Simulation summary

Q: What does PBEsol give for interstitial N atom at the asymmetric Σ75 interface joining (3 -4 0) and (2 -11 10) faces of fcc Cu grains, 52.2° misorientation (number 82 of 90 candidate sites, most stable first, ranked by a machine-learned force field, solute areal density 1.04 nm⁻²) (remark: not checked against measurements)?
A: The segregation energy from its most stable site in bulk Cu (negative if bound) is -0.08 eV.